Simulation summary

According to HSE06 (relaxed in HSE06), fluorine substituting for oxygen in amorphous Ga₂O₃ (at an O site originally bonded to Ga at 1.83 Å, Ga at 1.90 Å, Ga at 1.93 Å, Fermi level at the conduction band minimum, against ½F2 and ½O2) (remark: a learned potential made the glass; not checked against measurements; one site in one model; includes a lasting rearrangement of the glass) has an energy required to form the defect in charge state -1 of 0.60 eV.

According to r2SCAN+rVV10//rev-vdW-DF2, BN on the Ru/Si-terminated CsCl-type RuSi(110) surface (remark: the same calculation in rev-vdW-DF2 missed its lab check; the surface itself rearranges) has a formation energy w.r.t. BH₃(g) + NH₃(g) + H₂(g) of -0.19 eV.

At the RPBE//rev-vdW-DF2 level, BH on Ru(101̄5) (remark: the same calculation in rev-vdW-DF2 missed its lab check) shows an E_form using BH₃ gas and H₂ gas as references of -1.87 eV.

According to RPBE//rev-vdW-DF2, Mo(CH3C(CH2)(CH3)N)((CH3)3CN) adsorbed on Mo(111) (remark: the same calculation in rev-vdW-DF2 missed its lab check) has a formation energy relative to Mo(s), CH₄(g), NH₃(g) and H₂(g) of 6.29 eV.